* BaMgAgGa (R3m), (11-20) slab, film 9.4 angstroms in thickness: GGA-PBEsol average nearest-neighbor distance 2.866 angstrom, slab thickness between the outermost nuclei 7.342 angstrom, shortest interatomic contact 2.679 angstrom
* HfCo4As2 (P42/mnm), (100) surface, 10.4 Å film: GGA-PBEsol average nearest-neighbor distance 2.389 angstrom, slab thickness between the outermost nuclei 10.07 angstrom, shortest interatomic contact 2.301 angstrom